formula	symmetry	functional	magnitude of C$_{Q}$(Ti) [MHz]	highest zero-field quadrupole resonance frequency of the Ti nuclei [MHz]	zz component of the W electric-field-gradient tensor in its principal axis system [×10²¹ V/m²]	electric field gradient asymmetry η at the tungsten nucleus
K$_{2}$TiW$_{3}$O$_{12}$	R$\bar{3}$m, #166	DFT (r2SCAN)	3.89	0.834	-27.6	0.34